First-principles data

According to HSE06+SOC, holes in the valence band of Sr$_{2}$SeS (R$\bar{3}$m) has an absolute Seebeck coefficient S(T = 600 K) at doping level N = 1e+18 cm⁻³ of 598 μV/K, an absolute Seebeck coefficient S(T = 600 K) at doping level N = 1e+19 cm⁻³ of 402 μV/K, an absolute Seebeck coefficient S(T = 600 K) at doping level N = 1e+20 cm⁻³ of 220 μV/K and an absolute Seebeck coefficient S(T = 600 K) at doping level N = 1e+21 cm⁻³ of 88 μV/K.